Cu2ZrP2 [P-3m1], (0001) surface, 6.1 Å film; PET-OMAD-S (machine-learned potential); surface energy per unit area: 0.83 J/m^2
Al2GaB3N3P3 [P31m, trigonal], (10-10) slab, 14.3 Å thick film; PW91 (remark: doubtful: it includes the strain energy of another functional's geometry); surface energy per unit area: 1.24 J/m^2
sodium indium cobalt oxide Na3In2CoO6 [C2/m, monoclinic], (010) slab, 14.1 Å thick film; MACE-MPA-0 (machine-learned potential); surface energy per unit area: 1.22 J/m^2
ZrRuN2 [R-3m], (11-20) surface, 6.6 Å film; PBEsol; surface energy per unit area: 2.95 J/m^2
CsCl-type ScRu, (110) slab, 4.5 Å thick film; PBE; surface energy per unit area: 1.85 J/m^2
Ni2GeSi [P21, monoclinic], (001) slab, 9.2 Å thick film; PET-OMat-S (machine-learned potential); surface energy per unit area: 0.74 J/m^2
Si2CGe [R3m], (11-20) surface, 5.1 Å film; SevenNet-l3i5 (machine-learned potential); surface energy per unit area: 0.77 J/m^2
CoCuAl [I4mm], (100) surface, 4.3 Å film; r²SCAN (remark: doubtful: it includes the strain energy of another functional's geometry); surface energy per unit area: 2.42 J/m^2
rutile titanium(IV) oxide [P42/mnm, tetragonal], (101) slab, 5.0 Å thick film; PBE; surface energy per unit area: 0.79 J/m^2 [measured: TiO2 (rutile, P42/mnm): mean surface energy = 2.2 J/m² (anhydrous surface)]
SnSiC2 [I-42d], (110) surface, 5.0 Å film; PET-OMat-S (machine-learned potential); surface energy per unit area: 2.04 J/m^2
wurtzite indium monoantimonide, (11-20) slab, 6.9 Å thick film; PET-OMat-S+D3(BJ) (machine-learned potential); surface energy per unit area: 0.50 J/m^2
rock salt scandium(III) nitride [Fm-3m, cubic], (001) slab, 6.7 Å thick film; PBE (remark: doubtful: it includes the strain energy of another functional's geometry); surface energy per unit area: 1.15 J/m^2